Calculations on tetragonal HfTaMnAu₉ (I4/mmm) with r2SCAN yield a spin polarization near the Fermi level of -11.10 %, a maximum local spin moment of 4.595 Bohr magnetons and an alloy formation enthalpy from the P4/mmm parent compounds Hf₂MnAu₉ and Ta₂MnAu₉ of -6.216 meV atom⁻¹.
Calculations on a (001) film of Co2Ni (about 10 Å thick ({100} on the underlying cubic axes)) with HSE06 (remark: doubtful) yield a spin polarization near the Fermi level of -9.04 %.
Calculations on tetragonal KLaFe₂O₆ (P4/mmm) with r²SCAN+rVV10 (remark: doubtful) yield a spin polarization near the Fermi level of 3.60 %.
With r2SCAN, we obtain for tetragonal Mg₃Sc₄Rh (P4/mmm) (remark: doubtful) a spin polarization near the Fermi level of 5.64 %.
With vdW-DF2, we obtain for a neutral In-on-Er antisite in ErPd2In (Fm-3m) (32-atom cell) a spin polarization near the Fermi level of -60.15 %, a cell spin magnetic moment of 18.52 Bohr magnetons and a maximum local spin moment of 2.590 Bohr magnetons.
Calculations on a nickel dopant on a chromium site (Ni_{Cr}) in trigonal CrTiWN₃ (P3m1) (1/4 substitution) with EV93 (remark: doubtful: the result may owe much to the strain of another method's geometry) yield a spin polarization near the Fermi level of 27.98 %, a cell spin magnetic moment of 6.122 Bohr magnetons and a maximum local spin moment of 1.997 Bohr magnetons.
With HSE06, we obtain for rhombohedral NiAgCu₂(112̄0) (R3m) (film 5.3 angstroms in thickness) (remark: doubtful) a spin polarization near the Fermi level of -1.61 %.
Calculations on a copper dopant on a palladium site (Cu_{Pd}) (site 3 of 4) in tetragonal Pd₉NiIn₂ (P4/mmm) (1/18 substitution) with TM (remark: doubtful) yield a spin polarization near the Fermi level of -22.54 %, a cell spin magnetic moment of 2.881 Bohr magnetons and a maximum local spin moment of 0.732 Bohr magnetons.
Calculations on rhombohedral La₂CoNiO₆(112̄0) (R3̄) (film 10.9 angstroms in thickness) with PBEsol (remark: doubtful) yield a spin polarization near the Fermi level of -61.62 %.
Calculations on an indium dopant on a silicon site (In_{Si}) in cubic Ni₇Si (Fm3̄m) (1/4 substitution) with r2SCAN (remark: doubtful: the average over energy may be far from the value at the Fermi level itself, and can even change the other way) yield a spin polarization near the Fermi level of -61.43 %.
With r²SCAN+D3(BJ)-ATM, we obtain for orthorhombic Zr₂V₂CuAg₃Ga₈ (Fmm2) a spin polarization near the Fermi level of 9.33 % and a maximum local spin moment of 1.894 Bohr magnetons.
With PBEsol, we obtain for cubic CrCo₃ (Pm3̄m) a spin polarization near the Fermi level of -30.88 % and a maximum local spin moment of 1.139 Bohr magnetons.
With HISS, we obtain for a (110) slab of Co₂AlSi (around 8 Å in thickness, indices relative to the ordered structure's axes, outermost Al exchanged for In) (remark: doubtful) a spin polarization near the Fermi level of 10.91 %.
With HISS, we obtain for a neutral zinc-site vacancy (V_{Zn}) in tetragonal Zr₃Co₂Zn (P4/mmm) (periodic cell with 24 atoms) a spin polarization near the Fermi level of 41.97 % and a maximum local spin moment of 1.817 Bohr magnetons.
Calculations on trigonal LaIrCoO₆ (P312) with r2SCAN yield a spin polarization near the Fermi level of -17.95 % and a maximum local spin moment of 1.141 Bohr magnetons.
With HSE06, we obtain for tetragonal Fe₅Co₂Pt₂Ni(110) (P4mm) (film 7.6 angstroms in thickness) (remark: doubtful) a spin polarization near the Fermi level of -22.63 %.
With r2SCAN, we obtain for a neutral copper-site vacancy (V_{Cu}) in rhombohedral Nb₂Co₃Cu (R3̄m) (periodic cell with 24 atoms) a spin polarization near the Fermi level of -1.63 % and a maximum local spin moment of 1.749 Bohr magnetons.
Calculations on rhombohedral Ti₂Co₃Al₂(112̄0) (R3m) (film 5.5 angstroms in thickness) with r2SCAN (remark: doubtful) yield a spin polarization near the Fermi level of -3.44 % and a maximum local spin moment of 1.705 Bohr magnetons.
Calculations on a ruthenium dopant on a copper site (Ru_{Cu}) in orthorhombic SrCu₂O₃ (Cmmm) (1/12 substitution) with r2SCAN yield a spin polarization near the Fermi level of -8.40 %.
With PBEsol, we obtain for tetragonal FePt₂Ga(100) (I4/mmm) (film 7.8 angstroms in thickness) (remark: doubtful) a spin polarization near the Fermi level of -52.58 %.
Calculations on a sheet of VSe5 with r2SCAN yield a spin polarization near the Fermi level of 39.76 % and a maximum local spin moment of 1.304 Bohr magnetons.
Calculations on a copper dopant on a zinc site (Cu_{Zn}) in tetragonal SrLa₃Zn₂ (P4/mmm) (1/8 substitution) with r2SCAN yield a spin polarization near the Fermi level of 5.55 %.
With r2SCAN, we obtain for tetragonal EuCuGa₃(100) (I4mm) (film 4.2 angstroms in thickness) (remark: not the ground state) a spin polarization near the Fermi level of 27.80 % and a maximum local spin moment of 6.941 Bohr magnetons.
With PBEsol, we obtain for a neutral strontium-site vacancy (V_{Sr}) in cubic LiSr₄Fe₃O₁₂ (Im3̄m) (periodic cell with 40 atoms) (remark: doubtful) a spin polarization near the Fermi level of 13.69 %.
Calculations on tetragonal MnPdP(100) (P4/nmm) (film 3.6 angstroms in thickness) with HSE06 yield a spin polarization near the Fermi level of 96.99 % and a maximum local spin moment of 4.190 Bohr magnetons.
Calculations on ScVF6 (Fm-3m) with TM yield a spin polarization near the Fermi level of 100 % and a maximum local spin moment of 1.834 Bohr magnetons.
With r²SCAN+rVV10, we obtain for orthorhombic cobalt monogermanide(100) (Pnma) (film 13.4 angstroms in thickness) a spin polarization near the Fermi level of -31.96 % and a maximum local spin moment of 1.656 Bohr magnetons.
With PBEsol, we obtain for a manganese dopant on a titanium site (Mn_{Ti}) in perovskite lanthanum titanium trioxide (Pnma) (1/8 substitution) a spin polarization near the Fermi level of -12.12 %, a cell spin magnetic moment of 3.129 Bohr magnetons and a maximum local spin moment of 3.873 Bohr magnetons.
With LDA, we obtain for a (001) slab of CoPt (~7 Å thick, outermost Pt replaced by Rh) a spin polarization near the Fermi level of -14.54 % and a maximum local spin moment of 1.671 Bohr magnetons.
Calculations on an iron dopant on a tin site (Fe_{Sn}) in tetragonal Sc₂TiSnN (P4/mmm) (12.5% Fe doping) with HSE06 yield a spin polarization near the Fermi level of -3.41 % and a maximum local spin moment of 3.097 Bohr magnetons.
Calculations on a (110) slab of MnAu₂Zn (~9 Å thick, outermost Au replaced by Ag) with PBEsol (remark: doubtful) yield a spin polarization near the Fermi level of -22.98 %.
Calculations on a cerium dopant on a gadolinium site (Ce_{Gd}) in anti-ThCr2Si2-type Gd₂BiO₂ (25% Ce doping) with PBEsol (remark: doubtful) yield a spin polarization near the Fermi level of 4.29 %.